## Ni2Pd2GeSi (No. 99)
BEEF-vdW results
volume per atom: 13.6 A^3/atom

## Si5C2Sn3 (No. 8), -1% uniaxial strain along [010]
r²SCAN results
cell parameter a: 13.67 Å
cell length b: 3.279 Å
lattice constant c: 10.04 Å
density: 4.625 g cm⁻³
mean nearest-neighbor separation: 2.151 Å
min. Si–1NN distance: 1.814 Å

## In4N2PAs (Cm)
HSE06 results
remark: doubtful: it includes the strain energy of another functional's geometry
formation enthalpy: 0.08 eV/atom

## Nb3Ru4In (R-3m), +1.5% biaxial strain in the (0001) plane
r²SCAN+D3(BJ)-ATM results
electronic density of states near the Fermi level (within about 0.2 eV): 1.050 states/eV per atom
ΔE vs. the undeformed cell: 8.135 meV per atom
mean in-plane stress σ∥ (positive = tensile): 5.252 GPa

## PbV2O6 (P-31m)
PBEsol results
volume per atom: 12.5 A^3/atom

## NbBaSb2 (No. 166)
LAK results
electronic density of states near the Fermi level (within about 0.2 eV): 0.692 states/eV per atom
mean carrier speed at the Fermi energy: 3.152 10⁵ m/s

## Mo4V3 (No. 139), +0.75% biaxial strain in the (110) plane
PBEsol results
electronic density of states near the Fermi level (within about 0.2 eV): 0.611 states/eV per atom
ΔE vs. the undeformed cell: 1.752 meV per atom
mean in-plane stress σ∥ (positive = tensile): 2.621 GPa

## PbGeSi4N8 (No. 82), +1.5% shear strain between [100] and [001]
HSE06 results
remark: doubtful
directionally averaged hole effective mass (harmonic mean): 1.408 m₀

## C18H10Cl2O2S2 (No. 2), -1.2% uniaxial strain along [100]
HISS results
remark: doubtful
directionally averaged hole effective mass (harmonic mean): 7.580 m₀

## Pb4CdTe5 (Immm)
HSE06 results
computed Eg: 0.52 eV

## Zn4IrMn (No. 12), +1% uniaxial strain along [100]
PBEsol results
net magnetization: 0.00 μ_B/atom

## Y4SeS2 (R-3m)
r²SCAN+D3(BJ)-ATM results
electronic density of states near the Fermi level (within about 0.2 eV): 0.485 states/eV per atom

## Hg5S3Se2 (No. 8)
SevenNet-0 (machine-learned potential) results
minimum optical phonon frequency ω_min at the Γ point (imaginary modes negative): 19.67 1/cm

## CrMo4Si3 (No. 140)
r²SCAN results
volume per atom: 13.7 A^3/atom

## SrMoSe4 (I41/amd)
PBEsol results
electron band mass: 0.40 m₀

## Y4SiPTeSe (No. 74), C2/m order with 50% unlike pairs
PBEsol results
computed Eg: 0.00 eV